DFT results

Q: What does r2SCAN shifted to the HSE06 gap give for Cs2K3IrO6 [C2/m]?
A: The principal refractive index at 589 nm (axis inclined 34° to c) is 1.62, the refractive index for 589 nm light polarised at an angle of 33° to the b-axis is 2.28 and the refractive index at 589 nm in a direction 53° from the a axis is 2.44.

Q: What does r2SCAN shifted to the HSE06 gap give for K2BaPbF8 [P2/m]?
A: The principal refractive index at 589 nm (axis inclined 39° to c) is 1.49, the refractive index nb at 589 nm is 1.52 and the refractive index at 589 nm in a direction 45° from the a axis is 1.53.

Q: What does r2SCAN shifted to the HSE06 gap with spin–orbit coupling give for RbTlUO4 [I4mm]?
A: The ordinary index no at 589 nm (E ⊥ c) is 2.05 and the refractive index along the c axis at 589 nm is 2.06.

Task: estimate the r2SCAN+rVV10 shifted to the HSE06 gap result for Ba3U2SnS9 [P-3m1].
Answer: ordinary index no at 589 nm (E ⊥ c) 2.00 and refractive index along the c axis at 589 nm 1.81

Q: What does r2SCAN+rVV10 shifted to the HSE06 gap give for NbP2Se8 [P-4n2]?
A: The ordinary index no at 589 nm (E ⊥ c) is 3.16 and the refractive index along the c axis at 589 nm is 2.76.

Q: What does r2SCAN+rVV10 shifted to the HSE06 gap give for R-13B1 [P2_1/c]?
A: The principal refractive index at 589 nm (axis inclined 38° to c) is 1.48, the refractive index nb at 589 nm is 1.57 and the refractive index at 589 nm in a direction 15° from the a axis is 1.58.

Q: What does r2SCAN shifted to the HSE06 gap give for Li3Tc2O6 [C2/m]?
A: The refractive index at 589 nm in a direction 52° from the a axis is 2.21, the principal refractive index at 589 nm (axis inclined 36° to c) is 2.70 and the refractive index for 589 nm light polarised at an angle of 7° to the b-axis is 3.84.

Task: estimate the r2SCAN+rVV10 shifted to the HSE06 gap result for Rb3Sc2NpS6 [C2/m].
Answer: n(589 nm, E ⊥ ab) 2.27, refractive index nb at 589 nm 2.65 and refractive index na at 589 nm 2.96

Task: estimate the r2SCAN+U shifted to the HSE06 gap result for Bi5Fe2O12 [C2/m].
Answer: refractive index at 589 nm nearly parallel to a* 2.43, principal refractive index at 589 nm (axis inclined 4° to c) 2.95 and refractive index nb at 589 nm 3.01

Task: estimate the r2SCAN shifted to the HSE06 gap result for KLiBeS2 [I-4m2].
Answer: ordinary index no at 589 nm (E ⊥ c) 2.08 and refractive index along the c axis at 589 nm 2.03

Q: What does r2SCAN shifted to the HSE06 gap give for KRhCdH6 [P312]?
A: The ordinary index no at 589 nm (E ⊥ c) is 2.03 and the refractive index along the c axis at 589 nm is 1.83.

Task: estimate the r2SCAN shifted to the HSE06 gap result for RbSr2Ta3O10 [P4/mmm].
Answer: ordinary index no at 589 nm (E ⊥ c) 1.96 and refractive index along the c axis at 589 nm 2.01